With rev-vdW-DF2, we obtain for the band of the Al-O stretch of OH bonded to two Al and Hf (mixed with the motion of the slab's own bonds; antisymmetric Al-O stretch of OH bonded to two Al; the lower in wavenumber of 2 such; one mode per cell) at the reacting site before the step O-H* + (O)2HfCl2* → (O)3HfCl* + HCl (earlier: HfCl4 binds at O-H and loses Cl as HCl, then the grafted group loses Cl as HCl to another O-H) on OH-terminated α-Al₂O₃(0001) with 15.3 bridging OH nm⁻² (supercell cross-section 1.4 nm²) (remark: such values missed their lab check in r2SCAN+rVV10; less sure, as it couples to atoms that were held) a harmonic wavenumber of 588 cm-1.
Calculations on the band of the free N-H stretch of weakly hydrogen-bonded NH2 bonded to Hf and Si (one mode per cell) at the reacting site after the step N-H* + HfCl4 → N-HfCl3* + HCl on NH₂-functionalized (101) face of α-cristobalite SiO₂ (4.9 groups/nm²) (supercell cross-section 1.6 nm²) with HSE06-D3(BJ) (remark: such values missed their lab check in r2SCAN+rVV10; one of several forms of this termination; the product may have lower forms) yield a harmonic wavenumber of 3561 cm-1.
Calculations on the band of the antisymmetric Mo-O stretch of O bonded to La and Mo (2 modes per cell) at the reacting site after the step MoO2Cl2 → MoO2Cl* + Cl* on bare (0001) surface of hexagonal La₂O₃ (supercell cross-section 1.2 nm²) with r2SCAN+rVV10 (remark: such values missed their lab check in r2SCAN+rVV10; the product may have lower forms) yield a harmonic wavenumber (intensity-weighted mean) of 837 cm-1.
With rev-vdW-DF2, we obtain for the band of the bend of OH bonded to Ga and In (the higher in wavenumber of 2 such; one mode per cell) at the reacting site before the step O-H* + O-SiH2(NHtBu)* → (O)2SiH2* + tBuNH2 (earlier: SiH2(NHtBu)2 binds at O-H and loses NHtBu as tBuNH2) on a-InGaZnO₄ terminated by OH at an areal density of 6.9 nm⁻² (supercell cross-section 1.2 nm²) (remark: such values missed their lab check in r2SCAN+rVV10; one small patch, and a learned potential made the glass) a harmonic wavenumber of 1153 cm-1.
Calculations on the band of the B-B stretch of BH2 bonded to B (mixed with the skeletal bend at Si bonded to B and three Si; one mode per cell) at the reacting site after the step Si-H* + B2H6 → Si-B2H5* + H2 on Si(100)-(2×1) with the dangling bond of each dimer atom saturated by H (supercell cross-section 1.2 nm²) with r2SCAN+rVV10 (remark: the product may have lower forms) yield a harmonic wavenumber of 823 cm-1.
Calculations on the vacancy-carbon pair (Va_O–C_O) in o-HfO₂ (Pca2₁, #29) (charge -2, at a 4-fold site of O, C1 symmetry, local vibrational mode: the only one) with HSE06 at r2SCAN's lattice (remark: its lab check passed, but had no case like this; may lie within the host's longitudinal optical band) yield a harmonic wavenumber of 836 cm-1.
Calculations on the band of the antisymmetric deformation of CH3 bonded to two Ru (mixed with the umbrella of CH3 bonded to two Ru; the higher in wavenumber of 2 such; one mode per cell) at the reacting site after the step AlMe3 → AlMe2* + Me* on uncovered (0001) face of ruthenium (supercell cross-section 1.0 nm²) with r2SCAN+rVV10 (remark: such values missed their lab check in r2SCAN+rVV10; the product may have lower forms) yield a harmonic wavenumber of 1500 cm-1 and a harmonic wavenumber with D in place of H of 1082 cm-1.
Calculations on the sulfur-iron pair (S_N–Fe_Ga) in hexagonal GaN (charge 0, Cs symmetry, local vibrational mode: the 3rd highest of 3, in a phonon gap) with r2SCAN (remark: its lab check passed, but had no case like this) yield a harmonic wavenumber of 399 cm-1 and a harmonic wavenumber (³⁴S in place of ³²S at the defect's S) of 391 cm-1.
Calculations on the band of the symmetric N-H stretch of weakly hydrogen-bonded NH2 bonded to Si (one mode per cell) at the reacting site before the step N-H* + SiCl4 → N-SiCl3* + HCl on β-Si3N4(0001) with 6.0 NH2 and 6.0 NH per nm² (1.5 nm² cell) with rev-vdW-DF2 (remark: such values missed their lab check in r2SCAN+rVV10) yield a harmonic wavenumber of 3392 cm-1.
With rev-vdW-DF2, we obtain for the band of the Si-O stretch of O bonded to three Mo and Si (mixed with the symmetric Mo-O stretch of O bonded to three Mo and Si; one mode per cell) at the reacting site after the step SiMe3(NMe2) → SiMe3* + NMe2* on Mo(110), with half a layer of O in threefold hollows (2×1) (1.1 nm² cell) (remark: such values missed their lab check in r2SCAN+rVV10; the product may have lower forms) a harmonic wavenumber of 720 cm-1.